Simulation summary

compound	symmetry	method	peak center of the strongest Raman line [cm⁻¹]	percentage share of the strongest Raman line in the spectrum's area	scattering efficiency per unit path length and solid angle of the strongest Raman peak [×10⁻⁹ per cm per sr]	Raman efficiency summed over all modes [×10⁻⁹ per cm per sr]	mean optical dielectric constant
CsNa3P4O12·4H2O	Imm2, #44	DFT-r2SCAN	3589	16	26	160	2.20